Compound	Symmetry	Functional	Result
Hg(NH2)Br	Pmma	r2SCAN+D4	formation energy -0.3 eV/atom
ordered Rb0.5Na0.5Bi	P4/mmm	r2SCAN+rVV10, for the best-conducting or the mean polarisation	energy of the lowest plasmon for the best-conducting or the mean polarisation 3.61 eV
B1 LaP	-	r2SCAN+rVV10	magnetic moment 0.0 μB/atom
CeCl2F6	I-42m	r2SCAN+rVV10	magnetic moment 0.0 μB/atom
MgIn2S4	Fd-3m	r2SCAN, of the electrons alone	refractive index 2.369; birefringence 0.000
half-Heusler MgAuSn	F-43m	PBEsol	phonon-limited resistivity at 300 K along the best direction, with spin-orbit coupling 8.41 μΩ cm; ratio of the highest to the lowest resistivity by direction, with spin-orbit coupling 1; phonon-limited resistivity at 77 K by Ziman's formula, with spin-orbit coupling 1.53 μΩ cm; rise of the phonon-limited resistivity with temperature at 300 K, with spin-orbit coupling 0.35 % per K; Drude lifetime of the electrons at 300 K, with spin-orbit coupling 14.8 fs; plasma energy in PBEsol, with spin-orbit coupling 6.28 eV
intermetallic YAlSn	Cmcm	anisotropic Eliashberg theory in r2SCAN	superconducting temperature by anisotropic Eliashberg theory in r2SCAN 0.0 K
CsTaSeF4	Ama2	evGW0	computed band gap 3.9 eV
Cr2S2Se	P-1	r2SCAN	largest atomic moment 2.71 μB; magnetisation 0.00 T; lead of parallel spins over the best other order -8 meV per magnetic atom
Rb2HgF4	Fd-3m	r2SCAN	magnetic moment 0.0 μB/atom
HfTiInN	P-3m1	r2SCAN	density 9.46 g/cm³; energy above competing phases 15 meV/atom; cohesive energy 5.72 eV/atom; states at Fermi level 0.41 per eV per atom
HNpS	P-6m2	r2SCAN	volume 17 Å³/atom